Li$_{2}$RbBO$_{3}$ (Pnma) | r2SCAN+rVV10 | net spin moment 0.00 μB per atom
Nb$_{4}$Bi$_{2}$CaNa$_{2}$O$_{15}$ (Cmc2$_{1}$) | r2SCAN | net spin moment 0.00 μB per atom
AlPtPr (P$\bar{6}$2m) | r2SCAN | K$_{0}$ 103 GPa
Zn$_{3}$Ag$_{2}$La (P6/mmm) | r2SCAN | room-temperature resistivity 24.8 uOhm cm
IrBa$_{3}$O$_{7}$ (100) (P4/mbm) | r2SCAN | electron work function 4.52 eV
CuGeO$_{3}$ (copper germanate) (R$\bar{3}$) | r2SCAN+U | mass density 3.58 g/cm³ | formation energy with respect to competing phases 42 meV/atom [experiment: CuGeO3 (Pmma): density = 5.11 g/cm³]
FeMnSi$_{2}$ (P2$_{1}$) | OFR2 | formation energy per atom -0.42 eV atom⁻¹
pyrochlore V$_{2}$Er$_{2}$O$_{7}$ | r2SCAN (remark: only rough, in a semimetal) | plasma frequency anisotropy ω$_{p}$,mid/ω$_{p}$,max along the principal axes 1
Cd2Sn2Sb3As (C2) | r2SCAN+rVV10 (remark: without spin-orbit coupling) | calculated electronic band gap 0.00 eV
Ca4TeSe3 (R3m) | Slack's formula on r2SCAN+rVV10's elastic constants | Slack-model lattice thermal conductivity κ$_{L}$ at 300 K 0.061 W/m·K
RuAsTe (P21/c) | r2SCAN+rVV10 | lattice thermal conductivity along the a axis at 300 K from the Boltzmann transport equation with r2SCAN 23.31 W/m·K | BTE-calculated b-direction phonon thermal conductivity κ$_{ph}$ at 300 K in r2SCAN 24.84 W/m·K | κ$_{L}$ along c at 300 K (r2SCAN-BTE) 25.62 W/m·K | cutoff MFP giving half of the total lattice thermal conductivity at 300 K by the BTE with the r2SCAN meta-GGA 89.5 nm | isotope-pure κ$_{ph}$ at T = 300 K, averaged over directions (BTE, r2SCAN) 26.53 W/m·K | Γ$_{4ph}$/Γ$_{total}$ of heat-carrying phonons at 300 K (r2SCAN, BTE) 2.9 %
monoclinic sodium nickel oxide | Boltzmann equation in r2SCAN+U (remark: without scattering by spins) | κ$_{lat}$ anisotropy (most conductive over least conductive direction) at T = 300 K calculated with r2SCAN+U 3.62 | lattice thermal conductivity κ$_{l}$ along the lowest-conductivity direction, calculated with r²SCAN+U at 300 K 8.35 W/m·K | orientation-averaged phonon thermal conductivity at T = 300 K from r²SCAN+U Boltzmann transport calculations 17.29 W/m·K
Ag$_{2}$Pd$_{5}$Ce (112) (I4/mmm) | r2SCAN+rVV10 | electron work function 4.06 eV
Ta$_{2}$K$_{3}$O$_{7}$ (I4/mmm) | r2SCAN (remark: the magnetic order is undecided) | net spin moment 0.08 μB per atom
D023 Pd$_{3}$Mn (116) (I4/mmm) | r2SCAN | electron work function 4.65 eV
Ag2RbAsS4 (I222) | HSE06 | formation energy per atom -0.46 eV atom⁻¹